{"compound": "Zr2VNi", "space_group": "P4/mmm", "method": "r2SCAN", "formation energy from the elements [eV/atom]": -0.16}
{"compound": "RbAg2MoBr8", "space_group": "P-1", "method": "r2SCAN+U+rVV10", "average volume of rubidium atoms by Bader partitioning [Å^3]": 27.9, "average volume of silver atoms by Bader partitioning [Å^3]": 20.4, "average volume of molybdenum atoms by Bader partitioning [Å^3]": 14.4, "average volume of bromine atoms by Bader partitioning [Å^3]": 32.9}
{"compound": "Cs2Ac2IrO7", "space_group": "R-3c", "method": "r2SCAN", "EFG Vzz (Cs) [×10²¹ V/m²]": -14.5, "asymmetry parameter of the electric field gradient at Cs": 0.00, "Cs quadrupolar coupling magnitude [MHz]": 1.20, "maximum cesium nuclear quadrupole resonance (NQR) frequency [MHz]": 0.258, "EFG Vzz (Ac) [×10²¹ V/m²]": -18.7, "asymmetry parameter of the electric field gradient at Ac": 0.06}
{"compound": "Ba2PdSb2", "space_group": "C2/m", "method": "r2SCAN+rVV10", "density of states at the Fermi level [per eV per atom]": 0.49}